Simulation summary

AlLaS3 (space group Pm-3m) / r²SCAN / calculated lowest direct bandgap 0.902 eV
Pt2Hf2S3Se5 (space group P3m1), at 4 GPa / HSE12s (remark: doubtful: the gap is so narrow that the bands may be crossed or inverted) / calculated lowest direct bandgap 1.238 eV
MgK2Cl2I2 (space group I4/mmm), at 2 GPa / HSE / calculated lowest direct bandgap 4.929 eV / median photon energy of the optical transitions 9.410 eV
In2Ga2P2AsSb (space group C2) / mTASK / calculated lowest direct bandgap 1.154 eV
Cd2GeSiN4 (space group I-42m) / HSE / calculated lowest direct bandgap 1.892 eV
ZnHg3S2Se2 (space group P3m1), +0.5% axial strain in the [1-100] direction / LAK (remark: doubtful: the gap is so narrow that the bands may be crossed or inverted) / calculated lowest direct bandgap 0.067 eV
PbZrSn2O7 (space group P21/m) / HSE / calculated lowest direct bandgap 3.951 eV
C6H8Cl2N2Ni (space group P2/c) / M06-2X / calculated lowest direct bandgap 7.408 eV
RuAsSe (space group P21), +3% (001) biaxial strain / B3LYP / calculated lowest direct bandgap 2.256 eV
4H-SnS2, +2% axial strain in the [11-20] direction / HSE06+D3 / calculated lowest direct bandgap 2.507 eV / median photon energy of the optical transitions 6.683 eV / strain energy 3.309 meV per atom / stress along the uniaxial loading direction (positive for tension) 2.249 GPa [observed: unstrained SnS2 (CdI2 type (C6), P-3m1): smallest direct gap 2.88 eV (direct transition, optical absorption)]
NaCl (space group R3m) / LDA / calculated lowest direct bandgap 4.484 eV [observed: NaCl (rocksalt, Fm-3m): band gap 8.4 eV (80 K, direct, Γ15(3/2)-Γ1 interband threshold, optical absorption)]
AgLaBaS3 (space group Cmcm) / HSE / calculated lowest direct bandgap 2.974 eV
In2Al5GaTe4S4 (space group Cm), +1.2% biaxial strain in the (100) plane / B3LYP / calculated lowest direct bandgap 1.184 eV
GaBN2 (space group P-4m2), +1% uniaxial strain along [110] / HSE / calculated lowest direct bandgap 4.819 eV / strain energy 0.889 meV per atom / stress along the uniaxial loading direction (positive for tension) 3.534 GPa
MoWS3Se, 2D sheet, in-plane uniaxial ε = -2%, ⊥ shortest lattice translation / HISS / calculated lowest direct bandgap 2.326 eV / reciprocal of the direction-averaged inverse hole effective mass 0.414 m_0 / strain energy 5.678 meV per atom / in-plane uniaxial stress (+ tensile, − compressive) -3.180 N/m
NaGeP (space group R3m) / PBEsol+SOC / calculated lowest direct bandgap 1.330 eV